Relaxed structures from a DFT study of these cases:
- the reaction Ga(HCOO)2* + F* + HCOOH(g) → Ga(HCOO)3* + HF(g) at a top Ga atom (originally bonded to 5 F) on amorphous GaF3
- the reaction Ga(HCOO)3* → Ga vacancy + Ga(HCOO)3(g) at a top Ga atom (originally bonded to 5 F) on amorphous GaF3
- the reaction Ga* + 3 F* → Ga vacancy + GaF3(g) at a top Ga atom (originally bonded to 5 F) on amorphous GaF3
- the reaction Ga* + 3 F* + 3 HCOOH(g) → Ga vacancy + Ga(HCOO)3(g) + 3 HF(g) at a top Ga atom (originally bonded to 5 F) on amorphous GaF3
- the vacancy left by removing a top Ga atom (originally bonded to 5 F) and 3 F on amorphous GaF3
- a top Ga atom (originally bonded to 5 F) carrying 2 HCOO (the surface has 2 F fewer) on amorphous GaF3
- a top Ga atom (originally bonded to 5 F) carrying 3 HCOO (the surface has 3 F fewer) on amorphous GaF3

They can include metastable forms and reference structures, such as a clean host or a free molecule. Learned potentials proposed many of the starting structures, and made any amorphous part.

A slab (C3F69Ga24H3O6), relaxed in r2SCAN+rVV10 with the first 37 atoms held:
105
Lattice="11.8 0 0 0 11.8 0 0 0 30" pbc="T T F"
F 5.499 10.3 6
F 2.721 4.565 6.251
F 8.123 4.655 6.911
F 0.906 1.278 6.956
F 5.497 5.391 7.026
F 10.036 0.454 7.3
F 3.39 7.111 7.346
F 7.75 7.463 7.412
Ga 3.699 5.171 7.524
F 10.577 3.028 7.555
Ga 5.578 10.918 7.602
F 7.37 11.511 7.599
F 5.22 0.968 7.843
Ga 7.06 5.948 7.872
F 0.721 6.88 7.936
F 3.733 10.646 8.024
Ga 11.488 1.407 8.189
F 8.195 2.291 8.338
F 4.308 3.477 8.263
Ga 9.163 3.945 8.331
F 10.085 5.64 8.307
F 1.759 9.291 8.547
Ga 8.721 0.465 8.625
Ga 2.305 7.481 8.839
F 2.752 1.047 8.898
F 10.232 8.165 8.928
F 5.935 9.578 8.884
F 2.911 5.622 9.138
F 5.808 6.727 9.138
F 9.158 10.447 9.086
Ga 2.246 11.035 9.052
F 0.512 11.544 9.05
Ga 4.396 1.905 9.258
F 7.716 4.903 9.253
Ga 11.276 6.661 9.362
F 0.51 2.511 9.515
F 10.194 1.097 9.606
F 3.757 8.157 9.838
F 0.28 5.087 9.914
F 9.918 3.663 9.998
F 7.615 0.398 10.14
F 4.694 0.151 10.154
F 5.947 2.257 10.237
F 1.027 7.483 10.233
Ga 5.641 8.226 10.224
F 7.616 8.199 10.321
Ga 9.265 9.059 10.251
F 3.467 2.809 10.616
F 2.708 10.672 10.823
Ga 11.549 3.562 10.89
F 10.101 6.739 10.896
F 10.887 9.212 11.187
F 8.044 3.139 11.426
F 5.279 9.638 11.379
F 5.832 4.709 11.463
F 1.519 1.155 11.636
Ga 7.131 1.456 11.642
F 2.959 5.955 11.729
F 1.396 3.806 11.766
F 5.405 7.174 11.777
F 8.716 10.026 11.777
Ga 4.347 11.223 11.832
F 11.039 2.172 12.031
F 10.741 4.584 12.247
F 6.05 0.008 12.332
Ga 2.714 2.575 12.306
F 8.31 5.695 12.446
F 11.138 11.418 12.37
F 8.504 0.86 12.614
F 3.813 1.077 12.603
Ga 4.662 5.596 12.6
Ga 7.249 4.176 12.749
F 0.184 6.813 12.659
Ga 10.136 6.248 12.832
F 6.206 2.554 12.898
F 2.211 8.289 12.93
Ga 10.271 9.83 12.927
F 3.791 3.898 13.048
Ga 0.293 1.056 13.079
Ga 1.927 6.448 13.218
F 9.618 8.07 13.157
F 3.622 10.363 13.309
F 1.618 2.278 13.807
F 6.063 5.213 13.829
F 0.071 9.377 13.835
H 7.565 10.794 13.824
F 3.755 6.506 13.942
F 1.438 11.544 13.947
Ga 1.931 9.772 14.011
O 8.235 3.438 14.222
F 1.448 5.262 14.383
O 9.515 10.695 14.434
F 10.059 5.844 14.543
C 8.347 11.18 14.477
O 11.035 1.292 14.64
O 7.987 0.256 15.309
C 8.35 3.883 15.384
H 8.165 4.934 15.612
F 2.283 9.302 15.633
C 11.485 1.149 15.807
H 0.759 1.059 15.992
O 8.685 3.158 16.37
Ga 8.869 1.313 16.561
O 10.726 1.1 16.809
F 8.137 0.904 18.071

A slab (C3F69Ga24H3O6), relaxed in r2SCAN+rVV10 with the first 37 atoms held:
105
Lattice="11.8 0 0 0 11.8 0 0 0 30" pbc="T T F"
F 5.499 10.3 6
F 2.721 4.565 6.251
F 8.123 4.655 6.911
F 0.906 1.278 6.956
F 5.497 5.391 7.026
F 10.036 0.454 7.3
F 3.39 7.111 7.346
F 7.75 7.463 7.412
Ga 3.699 5.171 7.524
F 10.577 3.028 7.555
Ga 5.578 10.918 7.602
F 7.37 11.511 7.599
F 5.22 0.968 7.843
Ga 7.06 5.948 7.872
F 0.721 6.88 7.936
F 3.733 10.646 8.024
Ga 11.488 1.407 8.189
F 8.195 2.291 8.338
F 4.308 3.477 8.263
Ga 9.163 3.945 8.331
F 10.085 5.64 8.307
F 1.759 9.291 8.547
Ga 8.721 0.465 8.625
Ga 2.305 7.481 8.839
F 2.752 1.047 8.898
F 10.232 8.165 8.928
F 5.935 9.578 8.884
F 2.911 5.622 9.138
F 5.808 6.727 9.138
F 9.158 10.447 9.086
Ga 2.246 11.035 9.052
F 0.512 11.544 9.05
Ga 4.396 1.905 9.258
F 7.716 4.903 9.253
Ga 11.276 6.661 9.362
F 0.51 2.511 9.515
F 10.194 1.097 9.606
F 3.756 8.162 9.832
F 0.273 5.083 9.912
F 9.898 3.656 10.005
F 4.7 0.16 10.156
F 7.636 0.418 10.158
F 5.957 2.266 10.242
F 1.026 7.481 10.232
Ga 5.64 8.232 10.219
F 7.615 8.204 10.324
Ga 9.266 9.061 10.256
F 3.472 2.821 10.606
F 2.718 10.667 10.816
Ga 11.541 3.558 10.883
F 10.088 6.716 10.897
F 10.885 9.191 11.197
F 5.285 9.644 11.375
F 8.047 3.171 11.525
F 5.816 4.714 11.474
F 1.537 1.131 11.632
Ga 7.123 1.474 11.657
F 2.918 5.965 11.704
F 1.393 3.794 11.755
F 5.378 7.184 11.765
F 8.724 10.029 11.785
Ga 4.35 11.223 11.834
F 11.061 2.144 11.992
F 6.056 0.01 12.332
Ga 2.718 2.571 12.289
F 10.742 4.565 12.256
F 11.142 11.399 12.381
F 8.296 5.672 12.5
F 3.829 1.085 12.591
Ga 4.611 5.616 12.562
F 0.157 6.824 12.646
F 8.483 0.897 12.66
Ga 7.197 4.194 12.82
F 6.159 2.559 12.909
Ga 10.121 6.23 12.851
F 2.186 8.302 12.896
Ga 10.273 9.809 12.943
F 3.774 3.913 13.034
Ga 0.312 1.028 13.076
Ga 1.889 6.462 13.203
F 9.601 8.052 13.166
F 3.613 10.37 13.306
F 1.651 2.265 13.793
F 5.989 5.298 13.815
F 0.066 9.35 13.849
F 3.695 6.514 13.924
H 7.573 10.756 13.88
Ga 1.923 9.765 14.019
F 1.418 11.53 13.97
F 1.406 5.22 14.321
O 9.538 10.698 14.438
O 7.975 3.528 14.471
F 10.104 5.786 14.547
C 8.368 11.166 14.505
O 11.039 1.398 14.585
H 11.76 3.289 15.003
C 11.063 2.479 15.24
O 8.015 0.259 15.322
C 7.352 3.591 15.563
F 2.32 9.208 15.601
H 6.586 4.354 15.72
O 10.274 2.654 16.201
Ga 8.851 1.453 16.479
O 7.547 2.804 16.532
F 9.069 0.672 18.001

A slab (C3F69Ga24H3O6), relaxed in r2SCAN+rVV10 with the first 37 atoms held:
105
Lattice="11.8 0 0 0 11.8 0 0 0 30" pbc="T T F"
F 5.499 10.3 6
F 2.721 4.565 6.251
F 8.123 4.655 6.911
F 0.906 1.278 6.956
F 5.497 5.391 7.026
F 10.036 0.454 7.3
F 3.39 7.111 7.346
F 7.75 7.463 7.412
Ga 3.699 5.171 7.524
F 10.577 3.028 7.555
Ga 5.578 10.918 7.602
F 7.37 11.511 7.599
F 5.22 0.968 7.843
Ga 7.06 5.948 7.872
F 0.721 6.88 7.936
F 3.733 10.646 8.024
Ga 11.488 1.407 8.189
F 8.195 2.291 8.338
F 4.308 3.477 8.263
Ga 9.163 3.945 8.331
F 10.085 5.64 8.307
F 1.759 9.291 8.547
Ga 8.721 0.465 8.625
Ga 2.305 7.481 8.839
F 2.752 1.047 8.898
F 10.232 8.165 8.928
F 5.935 9.578 8.884
F 2.911 5.622 9.138
F 5.808 6.727 9.138
F 9.158 10.447 9.086
Ga 2.246 11.035 9.052
F 0.512 11.544 9.05
Ga 4.396 1.905 9.258
F 7.716 4.903 9.253
Ga 11.276 6.661 9.362
F 0.51 2.511 9.515
F 10.194 1.097 9.606
F 3.757 8.166 9.827
F 0.269 5.08 9.919
F 9.895 3.652 10.005
F 4.702 0.168 10.172
F 5.993 2.247 10.162
F 1.026 7.48 10.229
Ga 5.639 8.231 10.223
Ga 9.264 9.05 10.249
F 7.787 0.47 10.309
F 7.611 8.195 10.323
F 3.505 2.803 10.637
F 2.722 10.667 10.815
Ga 11.538 3.55 10.887
F 10.075 6.688 10.873
F 10.899 9.147 11.186
F 5.749 4.771 11.399
F 5.297 9.659 11.363
F 8.023 3.119 11.487
F 1.548 1.13 11.625
Ga 7.051 1.504 11.688
F 2.883 5.978 11.699
F 8.752 10.06 11.73
F 1.39 3.779 11.752
F 5.349 7.213 11.778
Ga 4.355 11.216 11.85
F 11.054 2.113 11.975
F 6.085 0.016 12.306
Ga 2.718 2.564 12.311
F 10.725 4.537 12.262
F 8.265 5.666 12.412
F 11.168 11.355 12.35
F 3.818 1.06 12.621
Ga 4.569 5.645 12.566
F 0.123 6.813 12.625
Ga 7.115 4.236 12.711
F 6.004 2.641 12.76
Ga 10.084 6.205 12.827
F 2.127 8.307 12.87
Ga 10.278 9.77 12.912
F 3.728 3.942 13.048
Ga 0.325 0.997 13.062
F 9.567 8.032 13.107
F 8.231 1.184 13.172
Ga 1.847 6.46 13.199
F 3.63 10.325 13.304
F 1.623 2.256 13.799
F 5.959 5.298 13.773
F 3.65 6.549 13.92
F 0.037 9.36 13.909
F 1.457 11.512 13.945
Ga 1.928 9.746 14.016
F 7.894 3.537 14.227
O 9.285 10.667 14.194
F 1.374 5.239 14.338
O 10.97 1.252 14.498
F 10.063 5.821 14.53
Ga 8.072 1.745 15.034
O 6.134 1.169 15.068
C 10.805 2.322 15.173
H 11.644 3.006 15.343
C 9.176 10.859 15.433
F 2.301 9.202 15.609
O 9.7 2.61 15.662
O 8.634 0.073 15.92
H 9.553 10.105 16.136
C 6.031 1.76 16.182
H 5.082 1.754 16.723
O 7.04 2.348 16.654

A slab (C3F69Ga24H3O6), relaxed in r2SCAN+rVV10 with the first 37 atoms held:
105
Lattice="11.8 0 0 0 11.8 0 0 0 30" pbc="T T F"
F 5.499 10.3 6
F 2.721 4.565 6.251
F 8.123 4.655 6.911
F 0.906 1.278 6.956
F 5.497 5.391 7.026
F 10.036 0.454 7.3
F 3.39 7.111 7.346
F 7.75 7.463 7.412
Ga 3.699 5.171 7.524
F 10.577 3.028 7.555
Ga 5.578 10.918 7.602
F 7.37 11.511 7.599
F 5.22 0.968 7.843
Ga 7.06 5.948 7.872
F 0.721 6.88 7.936
F 3.733 10.646 8.024
Ga 11.488 1.407 8.189
F 8.195 2.291 8.338
F 4.308 3.477 8.263
Ga 9.163 3.945 8.331
F 10.085 5.64 8.307
F 1.759 9.291 8.547
Ga 8.721 0.465 8.625
Ga 2.305 7.481 8.839
F 2.752 1.047 8.898
F 10.232 8.165 8.928
F 5.935 9.578 8.884
F 2.911 5.622 9.138
F 5.808 6.727 9.138
F 9.158 10.447 9.086
Ga 2.246 11.035 9.052
F 0.512 11.544 9.05
Ga 4.396 1.905 9.258
F 7.716 4.903 9.253
Ga 11.276 6.661 9.362
F 0.51 2.511 9.515
F 10.194 1.097 9.606
F 3.757 8.166 9.827
F 0.268 5.08 9.92
F 9.895 3.652 10.005
F 4.702 0.168 10.172
F 5.992 2.248 10.163
F 1.026 7.48 10.229
Ga 5.639 8.231 10.223
Ga 9.264 9.05 10.249
F 7.787 0.471 10.31
F 7.611 8.195 10.324
F 3.504 2.804 10.637
F 2.723 10.667 10.815
Ga 11.537 3.549 10.888
F 10.073 6.687 10.872
F 10.899 9.146 11.185
F 5.75 4.772 11.399
F 5.297 9.66 11.363
F 8.023 3.119 11.489
F 1.55 1.128 11.626
Ga 7.051 1.505 11.689
F 2.883 5.977 11.697
F 8.753 10.062 11.728
F 1.39 3.777 11.753
F 5.349 7.213 11.777
Ga 4.355 11.217 11.85
F 11.054 2.111 11.974
F 6.085 0.016 12.308
Ga 2.719 2.565 12.312
F 10.722 4.534 12.263
F 11.174 11.351 12.349
F 8.265 5.666 12.414
F 3.819 1.061 12.621
Ga 4.569 5.646 12.565
F 0.123 6.81 12.618
Ga 7.114 4.236 12.714
F 6.003 2.642 12.76
Ga 10.084 6.205 12.826
F 2.124 8.309 12.859
Ga 10.279 9.769 12.911
F 3.728 3.943 13.048
Ga 0.326 0.996 13.062
F 9.566 8.033 13.106
F 8.228 1.186 13.176
Ga 1.848 6.463 13.195
F 3.628 10.327 13.304
F 1.624 2.254 13.8
F 5.958 5.299 13.774
F 3.651 6.554 13.916
F 0.037 9.354 13.909
Ga 1.927 9.743 14.013
F 1.452 11.507 13.95
F 7.893 3.539 14.23
O 9.29 10.672 14.191
F 1.376 5.245 14.337
O 10.971 1.252 14.498
F 10.069 5.826 14.529
Ga 8.073 1.746 15.038
O 6.13 1.185 15.077
C 10.805 2.326 15.169
H 11.643 3.014 15.33
C 9.171 10.857 15.431
F 2.304 9.18 15.599
O 9.702 2.611 15.661
O 8.629 0.07 15.918
H 9.54 10.098 16.133
C 6.037 1.772 16.194
H 5.09 1.774 16.739
O 7.052 2.35 16.664

A slab (C3F69Ga24H3O6), relaxed in r2SCAN+rVV10 with the first 37 atoms held:
105
Lattice="11.8 0 0 0 11.8 0 0 0 30" pbc="T T F"
F 5.499 10.3 6
F 2.721 4.565 6.251
F 8.123 4.655 6.911
F 0.906 1.278 6.956
F 5.497 5.391 7.026
F 10.036 0.454 7.3
F 3.39 7.111 7.346
F 7.75 7.463 7.412
Ga 3.699 5.171 7.524
F 10.577 3.028 7.555
Ga 5.578 10.918 7.602
F 7.37 11.511 7.599
F 5.22 0.968 7.843
Ga 7.06 5.948 7.872
F 0.721 6.88 7.936
F 3.733 10.646 8.024
Ga 11.488 1.407 8.189
F 8.195 2.291 8.338
F 4.308 3.477 8.263
Ga 9.163 3.945 8.331
F 10.085 5.64 8.307
F 1.759 9.291 8.547
Ga 8.721 0.465 8.625
Ga 2.305 7.481 8.839
F 2.752 1.047 8.898
F 10.232 8.165 8.928
F 5.935 9.578 8.884
F 2.911 5.622 9.138
F 5.808 6.727 9.138
F 9.158 10.447 9.086
Ga 2.246 11.035 9.052
F 0.512 11.544 9.05
Ga 4.396 1.905 9.258
F 7.716 4.903 9.253
Ga 11.276 6.661 9.362
F 0.51 2.511 9.515
F 10.194 1.097 9.606
F 3.756 8.158 9.834
F 0.263 5.084 9.922
F 9.908 3.646 10.002
F 7.624 0.404 10.146
F 4.703 0.166 10.16
F 5.965 2.271 10.216
F 1.022 7.483 10.228
Ga 5.64 8.234 10.217
F 7.617 8.203 10.321
Ga 9.265 9.065 10.26
F 3.482 2.819 10.62
F 2.724 10.673 10.819
Ga 11.545 3.543 10.891
F 10.064 6.715 10.891
F 10.875 9.162 11.209
F 5.294 9.649 11.365
F 8.021 3.193 11.471
F 5.805 4.736 11.453
F 1.537 1.154 11.602
Ga 7.124 1.472 11.637
F 2.917 5.966 11.708
F 1.389 3.811 11.761
F 5.386 7.188 11.766
F 8.726 10.004 11.814
Ga 4.364 11.228 11.84
F 11.057 2.156 12.039
F 10.718 4.577 12.235
F 6.066 0.016 12.333
Ga 2.708 2.573 12.3
F 11.183 11.383 12.319
F 8.507 0.917 12.613
F 3.816 1.08 12.603
Ga 4.606 5.628 12.568
F 8.324 5.696 12.599
F 0.172 6.809 12.6
Ga 7.159 4.192 12.767
Ga 10.149 6.235 12.82
F 2.193 8.339 12.78
F 6.136 2.554 12.866
F 3.756 3.93 13.043
Ga 10.283 9.828 12.951
Ga 0.328 1.013 13.063
Ga 1.915 6.532 13.198
F 9.648 8.022 13.219
F 3.667 10.349 13.314
F 1.609 2.268 13.782
F 5.977 5.271 13.816
F 0.094 9.335 13.812
F 3.72 6.579 13.907
F 1.485 11.517 13.902
Ga 1.95 9.758 13.972
O 8.053 3.553 14.309
H 7.668 11.113 14.336
F 1.409 5.408 14.425
O 9.669 10.741 14.455
F 11.148 1.164 14.592
O 10.358 5.886 14.672
C 8.645 11.455 14.69
O 10.645 3.677 14.891
C 10.625 4.843 15.342
O 8.657 0.696 15.386
C 7.724 3.641 15.527
F 2.329 9.058 15.502
Ga 9.956 2.077 15.787
H 6.823 4.191 15.818
O 8.421 3.124 16.428
H 10.823 5.022 16.406
F 10.805 1.82 17.279
